First-principles data

[PBE+D3(BJ)] Mo₃SeS₅ (Cm): V/N = 17.6 A^3/atom
[HSE06@PBE] Al6P2As3Sb (Cm), (010) surface, 18.2 Å film: calculated minimum direct energy gap = 2.098 eV